Simulation summary

[r²SCAN] CoZnSb in F-43m, neutral Sb interstitial, 24-atom cell: maximum host-atom displacement Δr_max = 2.651 Å
[LDA] tetragonal BiAgPd₆ in P4/mmm: density of states within about 0.4 eV of the Fermi energy = 0.775 states/eV per atom
[r²SCAN] tetragonal Bi₂O₂Te in I4/mmm, bismuth-site gallium, 1 in 10: density of states within about 0.4 eV of the Fermi energy = 0.039 states/eV per atom
[PET-OMAD-S (machine-learned potential)] NiSi2 in Fm-3m, neutral Si vacancy, 24-atom cell, Si-rich: defect formation energy = 0.70 eV
[PBEsol] Zr5GaSn3 in P63/mcm, Hf substituting for Zr (8-fold site), 1 in 20: density of states within about 0.4 eV of the Fermi energy = 0.621 states/eV per atom
[r2SCAN+SOC] hexagonal AlGa₂N₂P in P6₃mc: density of states within about 0.4 eV of the Fermi energy = 0.040 states/eV per atom
[PET-OMat-S (machine-learned potential)] cubic Fe₄TiMg in F4̄3m, magnesium-site silver, 1 in 4: substitutional energy = 0.69 eV
[r2SCAN+rVV10] chalcopyrite GaCuTe₂, copper-site platinum, 1 in 8 (remark: doubtful: it includes the strain energy of another functional's geometry): substitutional energy = 0.78 eV
[PBEsol] cubic USb in Pm3̄m, (110) face, 13.0 Å film: average nearest-neighbour interatomic distance = 3.126 Å, z_max − z_min of the slab's atomic positions = 10.81 Å, minimum distance between any two atoms = 3.049 Å
[BLYP] PdSeO₃, neutral palladium vacancy in a sheet, 40-atom cell (remark: doubtful: the moment doesn't fit the electron count, so bands are partly filled on this k-mesh): total magnetic moment per cell = 1.491 μB, largest atomic spin magnetic moment = 0.265 μB
[HSE06+D3] rhombohedral Bi₂Se₂Te in R3m, nanosheet, 2 layers: effective mass of electrons = 0.12 m_0
[HSE06] Mn2Zn5Ga in Pbam, neutral Mn vacancy, 32-atom cell: density of states within about 0.4 eV of the Fermi energy = 0.319 states/eV per atom, spin polarization near the Fermi level = -27.44 %, total magnetic moment per cell = 24.42 μB, largest atomic spin magnetic moment = 3.995 μB
[PBEsol] Pt6AlIn in Fm-3m: density of states within about 0.4 eV of the Fermi energy = 0.625 states/eV per atom, Hill shear modulus = 90.94 GPa, Young's modulus (Voigt–Reuss–Hill average) = 242.3 GPa, stiffness matrix element C11 = 330.8 GPa, stiffness matrix element C12 = 195.1 GPa, stiffness matrix element C44 = 110.7 GPa
[r2SCAN+D3(BJ)] rhombohedral Sc₄Y₃N₇ in R3̄m, neutral yttrium vacancy (site 1 of 2), 42-atom cell (remark: doubtful: the moment doesn't fit the electron count, so bands are partly filled on this k-mesh): total magnetic moment per cell = 1.875 μB, largest atomic spin magnetic moment = 0.382 μB
[SCAN+rVV10] PbCdSe2 in R3m, neutral Pb vacancy, 28-atom cell, from the pure elements (remark: doubtful): defect formation energy = 2.53 eV
[PET-OMAD-S (machine-learned potential)] triclinic GaB₄As₂P₂Sb in P1: formation energy per atom = -0.07 eV/atom